Simulation summary

amorphous indium gallium zinc oxide with an atomic ratio of In:Ga:Zn = 3:1:1, In atom (bonded to 6 O; 3.57 Å from the defect) at an O vacancy holding one H (charge +1; as H on metal; the missing O was bonded to 2 In, 1 Ga and 1 Zn; nearest metals Ga at 1.7 Å, In at 2.2 Å, In at 2.3 Å, Zn at 2.7 Å and Ga at 3.2 Å) | LAK on r²SCAN geometries (remark: such values missed their lab check, which had only other elements; a learned potential made the glass; includes a lasting rearrangement of the glass; the sign means little, as η is near 1) | C_Q(¹¹⁵In): -288 MHz
single Cl atom inserted into amorphous Ta$_{50}$Si$_{20}$N$_{30}$, in one cell, at the highest saddle of the easiest endless path, with nearby atoms Ta 2.50, Si 2.54, Ta 2.54, N 2.56, Si 2.60, Ta 2.62, N 2.65 Å away, without zero-point energy | PBEsol on rescaled r²SCAN geometries (remark: not checked against measurements; the chain of hops may not join up in DFT; for H in metallic glasses such barriers are mostly above the measured ones; a learned potential made the glass) | activation energy of permeability (per atom, from Cl$_2$ gas): 2.82 eV
(0001) face of alpha-quartz SiO$_2$ bearing 9.7 fluorine atoms per square nanometer, etch step (*O)SiF3 + H2O(g) → *OH + SiF3(OH)(g) (H2O breaking the last Si-O back bond; once the site has reacted with 1 HF), cell area 1.44 nm² | transition-state theory on HSE06-D3(BJ)//r²SCAN+rVV10 with a ωB97M-V cluster correction (remark: r2SCAN+rVV10 missed its lab check on barriers) | base-10 logarithm of the reaction rate in s⁻¹ per unoccupied site, starting from the gaseous reactant at 1 Torr and 25 °C: -13.8 | base-10 logarithm of the reaction rate in s⁻¹ per unoccupied site, starting from the gaseous reactant at 1 Torr and 250 °C: -7.3 | base-10 logarithm of the reaction rate in s⁻¹ per unoccupied site, starting from the gaseous reactant at 1 Torr and 600 °C: -3.7 | decadic logarithm of the barrier-crossing rate constant in s⁻¹ from the adsorbed state at 25 °C: -7.9 | decadic logarithm of the barrier-crossing rate constant in s⁻¹ from the adsorbed state at 250 °C: 0.1
F_O in amorphous In-Zn oxide (In:Zn = 1:2), average over sites, Fermi energy at the conduction band bottom, with respect to ½F$_2$ and ½O$_2$ | DD-PBE0 (remark: a learned potential made the glass; not checked against measurements; some sites trap no further electrons) | energy of formation for charge state +1: -1.08 eV
amorphous indium gallium zinc oxide with an atomic ratio of In:Ga:Zn = 2:1:2, O atom (bonded to 1 In, 1 Ga and 1 Zn; to 1 In and 2 Zn without the defect; 3.28 Å from the defect) at an O vacancy (charge 0; the missing O was bonded to 2 In and 1 Ga; nearest metals In at 1.5 Å, In at 2.0 Å, Ga at 2.1 Å, Ga at 3.2 Å and Zn at 3.4 Å) | r2SCAN (remark: not checked against measurements; a learned potential made the glass; with the core hole its sign may differ) | initial-state O 1s binding energy relative to the average for oxygen in the defect-free film: -0.55 eV | initial-state O 1s core-level binding energy shift relative to the same atom in the defect-free structure: 0.23 eV
wurtzite AlN, S$_\text{N}$–S$_\text{N}$ pair, charge -1, spin 1/2, about Cs symmetry, nucleus: N with 4 Al at 1.83 to 1.89 Å, 1.89 Å from the atom with the most spin, mean of 2 alike | HSE06 | nitrogen-14 hyperfine interaction tensor eigenvalue closest to zero: 37.1 MHz | principal component of A(¹⁴N) with the second-largest magnitude: 37.3 MHz | ¹⁴N hyperfine A-tensor eigenvalue with the largest absolute value: 43.2 MHz | core spin-polarisation contribution to the ¹⁴N Fermi contact term: -1.15 MHz
amorphous In-Zn oxide (In:Zn = 1:3), In atom (bonded to 5 O; 3.81 Å from the defect) at interstitial H (charge -1; as a hydroxyl; nearest metals Zn at 2.3 Å, Zn at 2.4 Å, Zn at 2.5 Å, Zn at 2.5 Å and Zn at 2.5 Å) | LAK on r²SCAN geometries (remark: such values missed their lab check, which had only other elements; a learned potential made the glass; it may ionize in a larger cell; metals trap two of the electrons, and in HSE06 such forms are almost never as stable as charge +1) | C_Q(¹¹⁵In): 173 MHz
N$_2$ at the clean hexagonal La$_2$O$_3$(0001) surface, undissociated, 0.83 molecules/nm² | r²SCAN+rVV10 | net atoms-in-molecules (Bader) charge on the adsorbate: -0.01 e | E$_{vac}$(after adsorption) − E$_{vac}$(before adsorption): -0.06 eV
ZrHfO$_4$ (space group Pc), Sr$_\text{Hf}$–C$_\text{O}$ pair, ordered alloy, lowest-energy configuration for each charge state | HSE06 (remark: the supercell may bias an open shell's anisotropy; not checked against measurements) | shift of the defect formation energy on -1.5% hydrostatic volume change, q = -1, Fermi level pinned at the valence band maximum: 345 meV | shift of the defect formation energy on +1.5% hydrostatic volume change, q = -1, Fermi level pinned at the valence band maximum: -335 meV | change in defect formation energy at -2% biaxial strain in the (001) plane for charge state -1, with the Fermi level at the VBM: 454 meV | change in defect formation energy at -1% strain under uniaxial stress along [100], charge state -1, Fermi level at the VBM: 77 meV | change in defect formation energy at +1% strain under uniaxial stress along [100], charge state -1, Fermi level at the VBM: -76 meV
amorphous indium gallium zinc oxide with an atomic ratio of In:Ga:Zn = 1:1:2, O atom (of a hydroxyl; neighbours Ga at 1.85 Å (which has 4 O), In at 2.16 Å (5 O); H at 0.990 Å; 0.99 Å from the defect) at interstitial H (charge +1; as a hydroxyl; nearest metals Ga at 2.4 Å, Ga at 2.6 Å, In at 2.8 Å, Zn at 3.1 Å and In at 3.3 Å), spectral broadening 1 eV, measured ZnO peak used as the energy calibration standard | r²SCAN with half a core hole (remark: such values missed their lab check; a learned potential made the glass) | photon energy at which the O K-edge absorption cross section first reaches 0.25 Mb: 533.82 eV | center of gravity of the O K-edge absorption from 528 to 548 eV: 540.23 eV | oxygen K-edge absorption peak energy (1st of 3 peaks): 535.9 eV | energy of the 2nd of 3 peaks in the O K-edge XANES: 539.7 eV | O K-edge absorption peak energy (3rd of 3 peaks): 541.2 eV
α-Al$_2$O$_3$ (space group R$\bar{3}$c), H$_\text{i}$–Y$_\text{Al}$ pair, charge 0, spin 1/2, about C1 symmetry, nucleus: Al with 6 O at 1.87 to 1.97 Å and 1 H at 1.91 Å, 1.91 Å from the atom with the most spin | DD-PBE0 on HSE06 geometries (remark: this charge is never the stable one; the isotropic part lacks core polarization) | isotropic ²⁷Al HFCC: -29.7 MHz | axial part b of the aluminum-27 hyperfine interaction (A∥ = A$_{iso}$ + 2b): 3.26 MHz
amorphous indium gallium zinc oxide with an atomic ratio of In:Ga:Zn = 1:3:2, O atom (bonded to 2 In and 2 Zn; 3.42 Å from the defect) at interstitial H (charge -1; as H on metal; nearest metals In at 1.8 Å, In at 2.3 Å, Ga at 2.4 Å, Ga at 2.7 Å and Ga at 3.1 Å) | r2SCAN (remark: such values missed their lab check; a learned potential made the glass; usually not the lowest form at this charge; includes a lasting rearrangement of the glass) | C_Q(¹⁷O): 1.45 MHz | asymmetry parameter of the nuclear quadrupole interaction: 0.89
O$_2$(ad) → 2 O(ad) on the Me-amd-precovered Ir(111) surface, 2.5 Me-amd per nm², 1.61 nm² cell, Me-amd: N,N'-dimethylacetamidinate | RPBE//rev-vdW-DF2 (remark: any barrier to entering the layer is left out) | apparent activation barrier, referenced to the gas-phase reactant: -1.11 eV
amorphous In-Ga-O with In:Ga = 1:2, O atom (neighbours Ga at 1.84 Å (which has 4 O), Ga at 1.90 Å (5 O), Ga at 1.98 Å (5 O); 2.42 Å from the defect) at an O vacancy with two H 3.5 and 4.1 Å away (charge 0; as two H on metals; the missing O was bonded to 1 In and 2 Ga; the metals nearest to the vacant site are Ga at 2.0 Å, In at 2.0 Å, Ga at 2.3 Å, In at 3.0 Å and In at 3.5 Å) | r2SCAN (remark: such values missed their lab check; a learned potential made the glass) | C_Q(¹⁷O): 5.05 MHz | asymmetry parameter of the nuclear quadrupole interaction: 0.47
atomic Cl adsorbed on Ni/Si-terminated NiSi(111) precovered with 1.9 dmap per nm², 1.54 nm² cell, dmap: 1-dimethylamino-2-propoxide | RPBE//rev-vdW-DF2 (remark: the same calculation in rev-vdW-DF2 missed its lab check on clean surfaces; the layer has a lower arrangement that the search missed) | adsorption energy (negative values indicate binding): -3.26 eV
Si nitride Si-N bond cleavage by H2F3⁻ (Si(OH)3-NHSi(OH)3 cluster, aqueous phase), 3 additional explicit H₂O, etchant at 1 mol L⁻¹, associative reaction path | B3LYP-D4/C-PCM (remark: this method missed its lab check; ωB97M-V's Si-N barriers are far below those from measured etch rates) | ΔG(lower → upper point) at T = 25 °C using the barrier-determining pair from ωB97M-V: 40.1 kJ/mol
WN (space group Pm$\bar{3}$m), O$_\text{i}$, ground-state site, O displaces host N from its site, 4-fold W coordination, ejected N off the lattice | r2SCAN | smallest ħω of the three localized O modes in a rigid host lattice: 44 meV | energy quantum of the second-highest of the three localised oxygen vibrations with the host held fixed: 62 meV | highest vibrational mode energy ħω of O (host atoms fixed): 67 meV
shorted capacitor of tetragonal (P4mm) PbTiO$_3$ (001) on SrO-ended SrRuO$_3$(001) and under Ag(001), 17 cation planes thick, ending in TiO2, cubic perovskite SrRuO3 and fcc Ag strained to fit the film, abrupt single-domain model, polarized away from the top interface, reached by spontaneous reversal from the opposite polarity, planes counted from the interface that the polarization points away from | r²SCAN+rVV10 (remark: not checked against measurements; the top electrode is strained by up to 5.0%) | average cation Bader charge in cation layer 13: 2.31 e | average cation Bader charge in cation layer 14: 1.43 e | average cation Bader charge in cation layer 15: 2.30 e | average cation Bader charge in cation layer 16: 1.43 e | average cation Bader charge in cation layer 17: 2.27 e
alpha-GaN, F$_\text{i}$, q = +1, without phonon-carrier scattering, orientational average | r²SCAN + T-matrix and Boltzmann transport (remark: this method missed its lab check on dopants that give free carriers; the defect's scattering is probably a little low; rough, as an atom is too loosely held to be harmonic; its structure depends on the supercell's size) | lattice thermal conductivity κ$_L$ (300 K, 1e17 defects/cm³): 240 W/m·K | lattice thermal conductivity κ$_L$ (300 K, 1e18 defects/cm³): 235 W/m·K | phonon contribution to the thermal conductivity at 300 K with 1 × 10¹⁹ defects per cm³: 201 W/m·K | lattice contribution to the thermal conductivity at 300 K with 1 × 10²⁰ defects per cm³: 104 W/m·K | phonon heat conductivity for 1 × 10²¹ defects per cubic centimeter at 300 K: 29.8 W/m·K
aqueous-phase [PdI(H2O)3]+, square-planar coordination, spin singlet | ωB97M-V/SMD//B3LYP-D4 with 12 explicit outer waters | summed IAO partial charge of the outer waters: 0.43 e
O-precovered Ru(0001) (0.25 ML, hcp sites, 2×2), surface Ru atom (bonded to 9 Ru, and to F of the adsorbate; 1.2 Å below the adsorbate-free surface's top heavy atom) beside intact adsorbed CH2F2, coverage 0.99 × 10¹⁴ cm⁻² | RPBE ΔSCF on r²SCAN+rVV10 geometries (remark: its lab check passed, but had no case like this) | binding energy of the Ru 3d5/2 photoemission line (zero at the Fermi level, calibrated using one measured line): 279.60 eV | Ru 3d5/2 BE shift from the substrate signal: -0.39 eV
Al$_3$Ta (space group I4/mmm), D0₂₂ type, tensile loading along [001] superimposed on 8 GPa hydrostatic pressure held fixed, remaining stresses relaxed, stress and strain referred to the pressurized reference state | r2SCAN (remark: past the first instability in r2SCAN) | strain enthalpy at 17.5% tensile strain: 352.5 meV per atom | strain enthalpy at 20% tensile strain: 438.9 meV per atom | strain enthalpy at 22.5% tensile strain: 528.6 meV per atom | strain enthalpy at 25% tensile strain: 620.5 meV per atom | strain enthalpy at 27.5% tensile strain: 713.1 meV per atom | strain enthalpy at 30% tensile strain: 805.3 meV per atom
H$_2$* → 2 H* on CH$_2$CHCHCH$_2$-precovered Mo(110) (1.8 CH$_2$CHCHCH$_2$/nm²), supercell area of 1.12 nm² | optB88-vdW//rev-vdW-DF2 (remark: the same calculation in rev-vdW-DF2 missed its lab check on clean surfaces' barriers; the layer has a lower arrangement that the search missed) | intrinsic activation energy of the surface step, from the adsorbed reactant: 0.16 eV | reverse barrier height, E$_b$,rev, from products at infinite separation on the surface: 1.26 eV | apparent activation barrier, referenced to the gas-phase reactant: -0.25 eV
a bilayer of boron phosphide on MoSSe (S-Mo-Se from the bottom) in AbA Ba stacking, sites lettered from the bottom, anions in capitals, strained to a common lattice | rev-vdW-DF2 (remark: not checked against measurements; sensitive to the choice of valence shells) | vdW gap d$_{vdW}$ (atomic plane to atomic plane): 3.525 Å